scandium gold sulfide (ScAuS₂) (R3̄m, no. 166) | PBEsol | elastic constant C13: 65.18 GPa | elastic constant C33: 267.4 GPa | elastic constant C44: 6.09 GPa | Poisson's ratio (Hill average): 0.386
lanthanum platinum selenide (La₂PtSe) (P4/mmm, no. 123) | PBEsol | elastic constant C13: 49.82 GPa | elastic constant C33: 130.7 GPa | elastic constant C44: 20.48 GPa | Poisson's ratio (Hill average): 0.344 | longitudinal speed of sound in a polycrystal: 3.670 km/s | transverse speed of sound in a polycrystal: 1.789 km/s
Cl1 K2 O1 Rb1 (P4/mbm, no. 127) | PBEsol | elastic constant C13: 11.26 GPa | elastic constant C33: 49.98 GPa | elastic constant C44: 10.63 GPa | Poisson's ratio (Hill average): 0.259 | longitudinal speed of sound in a polycrystal: 3.730 km/s | transverse speed of sound in a polycrystal: 2.129 km/s
NaSbSSe (R3m) | PBEsol | elastic constant C13: 22.00 GPa | elastic constant C33: 72.27 GPa | elastic constant C44: 12.96 GPa | Poisson's ratio (Hill average): 0.296 | longitudinal speed of sound in a polycrystal: 3.951 km/s | transverse speed of sound in a polycrystal: 2.126 km/s
anti-Ruddlesden-Popper Sr4Sb2O (I4/mmm) | r²SCAN | elastic constant C13: 23.84 GPa | elastic constant C33: 79.34 GPa | elastic constant C44: 27.09 GPa | Poisson's ratio (Hill average): 0.221 | longitudinal speed of sound in a polycrystal: 4.282 km/s | transverse speed of sound in a polycrystal: 2.562 km/s
Au2BrI (P42cm) | rVV10 | elastic constant C13: 17.72 GPa | elastic constant C33: 28.26 GPa | elastic constant C44: 8.53 GPa | Poisson's ratio (Hill average): 0.348
Ti-Nb-W-Al compound TiNbWAl (P4mm, no. 99) | PBEsol | elastic constant C13: 123.8 GPa | elastic constant C33: 230.1 GPa | elastic constant C44: 82.02 GPa | Poisson's ratio (Hill average): 0.306 | longitudinal speed of sound in a polycrystal: 5.484 km/s | transverse speed of sound in a polycrystal: 2.899 km/s
aluminum scandium gallium nitride (Al₂ScGaN₄) (R3m, no. 160) | PBEsol | elastic constant C13: 87.83 GPa | elastic constant C33: 544.1 GPa | elastic constant C44: 133.2 GPa | Poisson's ratio (Hill average): 0.229 | longitudinal speed of sound in a polycrystal: 9.473 km/s | transverse speed of sound in a polycrystal: 5.618 km/s
thallium potassium fluoride (TlKF₂) (R3̄m, no. 166) | PBEsol | elastic constant C13: 30.46 GPa | elastic constant C33: 55.48 GPa | elastic constant C44: 19.39 GPa | Poisson's ratio (Hill average): 0.324 | longitudinal speed of sound in a polycrystal: 3.062 km/s | transverse speed of sound in a polycrystal: 1.564 km/s
silver cadmium aluminum selenide (AgCd₂AlSe₄) (I4̄2m, no. 121) | PBEsol | elastic constant C13: 49.60 GPa | elastic constant C33: 67.08 GPa | elastic constant C44: 23.28 GPa | Poisson's ratio (Hill average): 0.364 | longitudinal speed of sound in a polycrystal: 3.826 km/s | transverse speed of sound in a polycrystal: 1.767 km/s
magnesium gold nitride (Mg₂AuN) (R3̄m, no. 166) | PBEsol | elastic constant C13: 67.49 GPa | elastic constant C33: 138.4 GPa | elastic constant C44: 29.52 GPa | Poisson's ratio (Hill average): 0.328 | longitudinal speed of sound in a polycrystal: 4.368 km/s | transverse speed of sound in a polycrystal: 2.210 km/s
strontium vanadium palladium sulfide (SrV₂PdS₈) (P3̄, no. 147) | LDA+U | elastic constant C13: 38.58 GPa | elastic constant C33: 75.65 GPa | elastic constant C44: 27.61 GPa | Poisson's ratio (Hill average): 0.317 | longitudinal speed of sound in a polycrystal: 4.508 km/s | transverse speed of sound in a polycrystal: 2.335 km/s
Ba4PTe2I (I4/mmm) | PBEsol | elastic constant C13: 10.69 GPa | elastic constant C33: 62.15 GPa | elastic constant C44: 10.47 GPa | Poisson's ratio (Hill average): 0.270 | longitudinal speed of sound in a polycrystal: 3.257 km/s | transverse speed of sound in a polycrystal: 1.829 km/s
Mo3Te5Se (R3) | r2SCAN+rVV10 | elastic constant C13: 18.54 GPa | elastic constant C33: 31.10 GPa | elastic constant C44: 11.33 GPa | Poisson's ratio (Hill average): 0.246
Cd1 O6 Se1 Sn1 (P312, no. 149) | LDA+U | elastic constant C13: 78.32 GPa | elastic constant C33: 154.8 GPa | elastic constant C44: 37.12 GPa | Poisson's ratio (Hill average): 0.330 | longitudinal speed of sound in a polycrystal: 5.747 km/s | transverse speed of sound in a polycrystal: 2.897 km/s
barium indium phosphide (BaIn₂P₂) (R3̄m, no. 166) | r²SCAN | elastic constant C13: 29.90 GPa | elastic constant C33: 105.3 GPa | elastic constant C44: 34.35 GPa | Poisson's ratio (Hill average): 0.234 | longitudinal speed of sound in a polycrystal: 4.418 km/s | transverse speed of sound in a polycrystal: 2.602 km/s